DFT results

amorphous InGaO_x (In/Ga = 1/5), Ga atom (neighbours O at 1.78, 1.79 and 1.87 Å; nearest metal Ga at 2.73 Å; 1.78 Å from the defect) at an O vacancy with one H 3.9 Å away (charge 0; as H on metal; the missing O was bonded to 1 In and 2 Ga; the metals nearest to the vacant site are Ga at 1.8 Å, In at 1.8 Å, Ga at 2.3 Å, In at 3.3 Å and Ga at 3.5 Å) | LAK on r2SCAN geometries (remark: a learned potential made the glass; this form is never the stable one in HSE06) | s-orbital spin population in the atom's PAW sphere 0.022 electrons | spin-up minus spin-down p occupancy of the atom's PAW sphere 0.049 electrons | d component of the site-projected spin magnetisation (PAW sphere) 0.017 electrons
low-density amorphous InGaZnO4 (5.24 g/cm³), O atom (neighbours Ga at 1.96 Å (which has 5 O), In at 2.08 Å (5 O), In at 2.14 Å (4 O); 3.33 Å from the defect) at an O vacancy holding one H (charge 0; as H on metal; the missing O was bonded to 2 In and 1 Ga; nearest metals Ga at 2.0 Å, In at 2.3 Å, In at 2.9 Å, Ga at 3.0 Å and In at 3.5 Å) | LAK on r2SCAN geometries (remark: a learned potential made the glass; it may ionize in a larger cell; this form is never the stable one in HSE06) | s-orbital spin population in the atom's PAW sphere 0.006 electrons | spin-up minus spin-down p occupancy of the atom's PAW sphere 0.058 electrons
amorphous InGaO_x (In/Ga = 1/2), H atom (neighbours Ga at 1.54 Å (which has 3 O), Ga at 2.08 Å (4 O); nearest O at 2.28 and 2.47 Å) at an O vacancy with one H 3.7 Å away (charge 0; as H on metal; the missing O was bonded to 3 Ga; the metals nearest to the vacant site are Ga at 1.7 Å, In at 2.2 Å, In at 2.3 Å, In at 3.0 Å and Ga at 3.4 Å) | r2SCAN (remark: a learned potential made the glass; this form is never the stable one in HSE06) | s-orbital spin population in the atom's PAW sphere 0.003 electrons
amorphous In-Ga-Zn oxide (In:Ga:Zn = 4:2:3), In atom (neighbours O at 2.03, 2.06 and 2.10 Å; nearest metal Zn at 2.70 Å; 3.54 Å from the defect) with the most spin in its sphere at an O vacancy holding one H (charge 0; as H on metal; the missing O was bonded to 2 In and 1 Zn; nearest metals Zn at 1.8 Å, In at 1.8 Å, In at 3.3 Å, Ga at 3.5 Å and In at 3.5 Å) | LAK on r2SCAN geometries (remark: a learned potential made the glass; it may ionize in a larger cell; this form is never the stable one in HSE06) | s-orbital spin population in the atom's PAW sphere 0.153 electrons | spin-up minus spin-down p occupancy of the atom's PAW sphere 0.091 electrons | d component of the site-projected spin magnetisation (PAW sphere) -0.004 electrons
amorphous In-Ga-Zn-O (In:Ga:Zn = 5:1:3), O atom (neighbours Ga at 1.86 Å (which has 4 O), Zn at 1.99 Å (3 O), Zn at 2.13 Å (4 O), In at 2.20 Å (5 O); 2.46 Å from the defect) at an O vacancy holding one H (charge 0; as H on metal; the missing O was bonded to 2 In and 2 Zn; nearest metals Zn at 2.0 Å, In at 2.1 Å, In at 2.1 Å, Zn at 3.2 Å and Zn at 3.5 Å) | HSE06 on r2SCAN geometries (remark: a learned potential made the glass; it may ionize in a larger cell; this form is never the stable one in HSE06) | s-orbital spin population in the atom's PAW sphere 0.006 electrons | spin-up minus spin-down p occupancy of the atom's PAW sphere 0.040 electrons
amorphous In-Ga-Zn-O (In:Ga:Zn = 2:1:1), In atom (neighbours O at 2.03, 2.07, 2.12, 2.15 and 2.16 Å; nearest metal In at 3.14 Å; 4.92 Å from the defect) at an O vacancy with one H 3.2 Å away (charge 0; as H on metal; the missing O was bonded to 2 Ga and 1 Zn; the metals nearest to the vacant site are Ga at 1.8 Å, In at 1.9 Å, Zn at 1.9 Å, Ga at 3.2 Å and Ga at 3.3 Å) | HSE06 on r2SCAN geometries (remark: a learned potential made the glass; this form is never the stable one in HSE06) | s-orbital spin population in the atom's PAW sphere 0.003 electrons | spin-up minus spin-down p occupancy of the atom's PAW sphere 0.001 electrons | d component of the site-projected spin magnetisation (PAW sphere) 0.001 electrons
amorphous Ga-Zn oxide (Ga:Zn = 2:1), O atom (neighbours Ga at 1.81 Å (which has 4 O), Zn at 1.88 Å (4 O), Ga at 1.88 Å (3 O); 2.51 Å from the defect) at an O vacancy with one H 3.0 Å away (charge 0; as H on metal; the missing O was bonded to 2 Ga and 2 Zn; the metals nearest to the vacant site are Ga at 1.9 Å, Zn at 2.1 Å, Ga at 2.1 Å, Zn at 3.2 Å and Ga at 3.2 Å) | HSE06 on r2SCAN geometries (remark: a learned potential made the glass; this form is never the stable one in HSE06) | s-orbital spin population in the atom's PAW sphere 0.003 electrons | spin-up minus spin-down p occupancy of the atom's PAW sphere 0.032 electrons
amorphous InGaO_x (In/Ga = 3/1), H atom (neighbours Ga at 1.68 Å (which has 4 O), In at 1.88 Å (4 O); nearest O at 2.43 and 2.44 Å) at an O vacancy with one H 3.4 Å away (charge 0; as H on metal; the missing O was bonded to 2 In and 1 Ga; the metals nearest to the vacant site are In at 2.0 Å, In at 2.1 Å, In at 3.4 Å, In at 3.5 Å and In at 3.7 Å) | LAK on r2SCAN geometries (remark: a learned potential made the glass; this form is never the stable one in HSE06) | s-orbital spin population in the atom's PAW sphere 0.003 electrons
amorphous Ga-Zn oxide (Ga:Zn = 5:1), Ga atom (neighbours O at 1.81, 1.87 and 1.93 Å; nearest metal Ga at 2.97 Å; 1.5 Å from the defect) with the most spin in its sphere at an O vacancy (charge +1; the missing O was bonded to 3 Ga; nearest metals Ga at 1.5 Å, Ga at 1.7 Å, Ga at 3.0 Å, Ga at 3.2 Å and Ga at 3.6 Å) | HSE06 on r2SCAN geometries (remark: a learned potential made the glass; this form is never the stable one in HSE06) | s-orbital spin population in the atom's PAW sphere 0.058 electrons | spin-up minus spin-down p occupancy of the atom's PAW sphere 0.083 electrons | d component of the site-projected spin magnetisation (PAW sphere) 0.017 electrons
amorphous In-Ga oxide (In:Ga = 1:1), Ga atom (neighbours O at 1.87, 1.88, 1.88, 1.93 and 2.11 Å; nearest metal Ga at 3.12 Å; 5.09 Å from the defect) at an O vacancy with one H 3.4 Å away (charge 0; as H on metal; the missing O was bonded to 3 In and 1 Ga; the metals nearest to the vacant site are In at 1.6 Å, Ga at 2.2 Å, In at 2.3 Å, In at 3.3 Å and Ga at 3.6 Å) | LAK on r2SCAN geometries (remark: a learned potential made the glass; this form is never the stable one in HSE06) | s-orbital spin population in the atom's PAW sphere 0.001 electrons | spin-up minus spin-down p occupancy of the atom's PAW sphere 0.002 electrons | d component of the site-projected spin magnetisation (PAW sphere) 0.001 electrons
amorphous In-Ga-Zn-O (In:Ga:Zn = 1:4:1), H atom (neighbours Ga at 1.62 Å (which has 3 O), Ga at 1.88 Å (4 O); nearest O at 2.54 and 2.65 Å) at an O vacancy holding one H (charge 0; as H on metal; the missing O was bonded to 3 Ga and 1 Zn; nearest metals Ga at 1.7 Å, Ga at 1.9 Å, Ga at 2.5 Å, Zn at 2.7 Å and Ga at 3.6 Å) | r2SCAN (remark: a learned potential made the glass; it may ionize in a larger cell; this form is never the stable one in HSE06) | s-orbital spin population in the atom's PAW sphere 0.003 electrons
amorphous In-Ga-Zn-O (In:Ga:Zn = 5:1:6), O atom (neighbours In at 2.12 Å (which has 4 O), In at 2.26 Å (4 O), In at 2.30 Å (6 O), In at 2.43 Å (6 O); 2.53 Å from the defect) at an O vacancy holding one H (charge 0; as H on metal; the missing O was bonded to 2 In and 2 Zn; nearest metals Zn at 1.9 Å, In at 2.0 Å, In at 2.0 Å, Zn at 2.3 Å and Zn at 3.1 Å) | HSE06 on r2SCAN geometries (remark: a learned potential made the glass; it may ionize in a larger cell; this form is never the stable one in HSE06) | s-orbital spin population in the atom's PAW sphere 0.005 electrons | spin-up minus spin-down p occupancy of the atom's PAW sphere 0.057 electrons
amorphous In-Ga-Zn-O (In:Ga:Zn = 1:1:2), Zn atom (neighbours O at 1.91, 1.98 and 2.05 Å; nearest metal In at 3.00 Å; 2.16 Å from the defect) at an O vacancy with one H 4.7 Å away (charge 0; as H on metal; the missing O was bonded to 1 In and 2 Zn; the metals nearest to the vacant site are In at 1.6 Å, Zn at 2.2 Å, Zn at 2.4 Å, Zn at 3.1 Å and Ga at 3.4 Å) | r2SCAN (remark: a learned potential made the glass; it may ionize in a larger cell; this form is never the stable one in HSE06) | s-orbital spin population in the atom's PAW sphere 0.020 electrons | spin-up minus spin-down p occupancy of the atom's PAW sphere 0.020 electrons | d component of the site-projected spin magnetisation (PAW sphere) 0.011 electrons
amorphous In-Ga-Zn-O (In:Ga:Zn = 2:3:1), H atom (neighbours Ga at 1.62 Å (which has 4 O), In at 2.07 Å (6 O); nearest O at 2.35 and 2.58 Å) at an O vacancy with one H 3.4 Å away (charge 0; as H on metal; the missing O was bonded to 2 In and 2 Ga; the metals nearest to the vacant site are In at 2.2 Å, In at 2.3 Å, Zn at 2.4 Å, In at 2.7 Å and Ga at 3.2 Å) | LAK on r2SCAN geometries (remark: a learned potential made the glass; this form is never the stable one in HSE06) | s-orbital spin population in the atom's PAW sphere 0.001 electrons
amorphous In-Ga-Zn oxide (In:Ga:Zn = 3:1:1), O atom (neighbours Ga at 1.91 Å (which has 3 O), Zn at 1.95 Å (4 O), In at 2.16 Å (6 O); 2.86 Å from the defect) at an O vacancy with one H 2.2 Å away (charge 0; as H on metal; the missing O was bonded to 2 In and 1 Ga; the metals nearest to the vacant site are In at 1.7 Å, Ga at 1.9 Å, In at 2.9 Å, Zn at 3.2 Å and In at 3.4 Å) | LAK on r2SCAN geometries (remark: a learned potential made the glass; it may ionize in a larger cell; this form is never the stable one in HSE06) | s-orbital spin population in the atom's PAW sphere 0.011 electrons | spin-up minus spin-down p occupancy of the atom's PAW sphere 0.081 electrons
amorphous In2O3, O atom (neighbours In at 2.10 Å (which has 5 O), In at 2.10 Å (4 O), In at 2.26 Å (5 O), In at 2.34 Å (5 O); 2.89 Å from the defect) at an O vacancy holding one H (charge 0; as H on metal; the missing O was bonded to 4 In; nearest metals In at 2.4 Å, In at 2.5 Å, In at 2.5 Å, In at 2.5 Å and In at 2.6 Å) | HSE06 on r2SCAN geometries (remark: a learned potential made the glass; it may ionize in a larger cell; this form is never the stable one in HSE06) | s-orbital spin population in the atom's PAW sphere 0.006 electrons | spin-up minus spin-down p occupancy of the atom's PAW sphere 0.047 electrons
amorphous In-Zn oxide (In:Zn = 2:1), In atom (neighbours O at 2.14, 2.14, 2.21, 2.23, 2.26 and 2.29 Å; nearest metal Zn at 3.02 Å; 4.92 Å from the defect) at an O vacancy with one H 3.3 Å away (charge 0; as H on metal; the missing O was bonded to 1 In and 2 Zn; the metals nearest to the vacant site are In at 2.0 Å, In at 2.0 Å, In at 2.6 Å, In at 2.7 Å and In at 3.8 Å) | LAK on r2SCAN geometries (remark: a learned potential made the glass; it may ionize in a larger cell; this form is never the stable one in HSE06) | s-orbital spin population in the atom's PAW sphere 0.003 electrons | spin-up minus spin-down p occupancy of the atom's PAW sphere 0.002 electrons | d component of the site-projected spin magnetisation (PAW sphere) 0.001 electrons
amorphous In-Ga-Zn-O (In:Ga:Zn = 1:3:2), Ga atom (neighbours O at 1.82, 1.85, 1.85 and 1.92 Å; nearest metal In at 3.01 Å; 4.56 Å from the defect) at an O vacancy with one H 2.4 Å away (charge 0; as H on metal; the missing O was bonded to 2 In, 1 Ga and 1 Zn; the metals nearest to the vacant site are In at 2.0 Å, In at 2.1 Å, Ga at 2.2 Å, Zn at 2.5 Å and Zn at 3.6 Å) | r2SCAN (remark: a learned potential made the glass; this form is never the stable one in HSE06) | s-orbital spin population in the atom's PAW sphere 0.007 electrons | spin-up minus spin-down p occupancy of the atom's PAW sphere 0.008 electrons | d component of the site-projected spin magnetisation (PAW sphere) 0.001 electrons
amorphous In-Ga-Zn-O (In:Ga:Zn = 1:3:6), In atom (neighbours O at 2.04, 2.08, 2.17, 2.20 and 2.25 Å; nearest metal Ga at 3.11 Å; 2.75 Å from the defect) at an O vacancy holding one H (charge 0; as H on metal; the missing O was bonded to 1 In, 2 Ga and 1 Zn; nearest metals Zn at 1.7 Å, Ga at 1.9 Å, Ga at 2.3 Å, In at 2.7 Å and Ga at 3.2 Å) | r2SCAN (remark: a learned potential made the glass; it may ionize in a larger cell; this form is never the stable one in HSE06) | s-orbital spin population in the atom's PAW sphere 0.006 electrons | spin-up minus spin-down p occupancy of the atom's PAW sphere 0.001 electrons | d component of the site-projected spin magnetisation (PAW sphere) 0.000 electrons
amorphous InZnO_x (In/Zn = 1/3), O atom (neighbours Zn at 1.98 Å (which has 4 O), Zn at 2.05 Å (4 O), In at 2.09 Å (4 O), In at 2.25 Å (6 O); 1.72 Å from the defect) at an O vacancy holding one H (charge 0; as H on metal; the missing O was bonded to 2 In and 2 Zn; nearest metals In at 2.0 Å, Zn at 2.1 Å, Zn at 2.3 Å, In at 2.6 Å and Zn at 2.7 Å) | HSE06 on r2SCAN geometries (remark: a learned potential made the glass; it may ionize in a larger cell; this form is never the stable one in HSE06) | s-orbital spin population in the atom's PAW sphere 0.008 electrons | spin-up minus spin-down p occupancy of the atom's PAW sphere 0.050 electrons
amorphous In-Ga-Zn-O (In:Ga:Zn = 1:2:1), H atom (neighbours Ga at 1.65 Å (which has 3 O), Zn at 1.76 Å (3 O); nearest O at 2.59 and 2.68 Å) at an O vacancy holding one H (charge 0; as H on metal; the missing O was bonded to 2 Ga and 1 Zn; nearest metals Zn at 1.7 Å, Ga at 1.9 Å, Ga at 1.9 Å, Ga at 3.1 Å and Zn at 3.3 Å) | HSE06 on r2SCAN geometries (remark: a learned potential made the glass; it may ionize in a larger cell; this form is never the stable one in HSE06) | s-orbital spin population in the atom's PAW sphere 0.032 electrons
amorphous In-Ga-Zn oxide (In:Ga:Zn = 2:1:3), In atom (neighbours O at 2.12, 2.17, 2.17, 2.23, 2.32 and 2.53 Å; nearest metal In at 3.26 Å; 5.07 Å from the defect) at an O vacancy holding one H (charge 0; as H on metal; the missing O was bonded to 1 In and 2 Zn; nearest metals Zn at 1.9 Å, In at 2.2 Å, Zn at 2.2 Å, In at 2.8 Å and Zn at 3.1 Å) | HSE06 on r2SCAN geometries (remark: a learned potential made the glass; it may ionize in a larger cell; this form is never the stable one in HSE06) | s-orbital spin population in the atom's PAW sphere 0.003 electrons | spin-up minus spin-down p occupancy of the atom's PAW sphere 0.000 electrons | d component of the site-projected spin magnetisation (PAW sphere) 0.000 electrons
amorphous GaZnO_x (Ga/Zn = 1/1), O atom (neighbours Ga at 1.84 Å (which has 3 O), Ga at 1.84 Å (4 O), Zn at 2.03 Å (4 O); 3.35 Å from the defect) at an O vacancy holding one H (charge 0; as H on metal; the missing O was bonded to 3 Ga; nearest metals Ga at 1.6 Å, Ga at 2.0 Å, Ga at 2.1 Å, Zn at 3.2 Å and Zn at 3.3 Å) | HSE06 on r2SCAN geometries (remark: a learned potential made the glass; it may ionize in a larger cell; this form is never the stable one in HSE06) | s-orbital spin population in the atom's PAW sphere 0.008 electrons | spin-up minus spin-down p occupancy of the atom's PAW sphere 0.055 electrons
amorphous InZnO_x (In/Zn = 1/1), O atom (neighbours Zn at 1.86 Å (which has 3 O), In at 2.06 Å (5 O), In at 2.22 Å (6 O); 3.01 Å from the defect) at an O vacancy with one H 2.7 Å away (charge 0; as H on metal; the missing O was bonded to 2 In and 1 Zn; the metals nearest to the vacant site are In at 1.7 Å, Zn at 2.1 Å, In at 2.2 Å, In at 3.1 Å and Zn at 3.7 Å) | r2SCAN (remark: a learned potential made the glass; this form is never the stable one in HSE06) | s-orbital spin population in the atom's PAW sphere 0.002 electrons | spin-up minus spin-down p occupancy of the atom's PAW sphere 0.030 electrons
amorphous InZnO_x (In/Zn = 1/5), Zn atom (neighbours O at 1.88, 1.93 and 2.02 Å; nearest metal In at 2.79 Å; 2.87 Å from the defect) at an O vacancy holding one H (charge 0; as H on metal; the missing O was bonded to 2 In and 1 Zn; nearest metals Zn at 2.0 Å, In at 2.1 Å, In at 2.6 Å, Zn at 2.8 Å and Zn at 3.0 Å) | LAK on r2SCAN geometries (remark: a learned potential made the glass; it may ionize in a larger cell; this form is never the stable one in HSE06) | s-orbital spin population in the atom's PAW sphere 0.049 electrons | spin-up minus spin-down p occupancy of the atom's PAW sphere 0.062 electrons | d component of the site-projected spin magnetisation (PAW sphere) 0.009 electrons
amorphous Ga-Zn oxide (Ga:Zn = 1:5), Zn atom (neighbours O at 1.86 and 1.94 Å; H at 1.65 Å; nearest metal Ga at 2.68 Å; 1.58 Å from the defect) at an O vacancy holding one H (charge 0; as H on metal; the missing O was bonded to 1 Ga and 3 Zn; nearest metals Zn at 1.6 Å, Ga at 1.9 Å, Zn at 2.3 Å, Zn at 2.3 Å and Ga at 3.2 Å) | r2SCAN (remark: a learned potential made the glass; it may ionize in a larger cell; this form is never the stable one in HSE06) | s-orbital spin population in the atom's PAW sphere -0.008 electrons | spin-up minus spin-down p occupancy of the atom's PAW sphere 0.006 electrons | d component of the site-projected spin magnetisation (PAW sphere) 0.036 electrons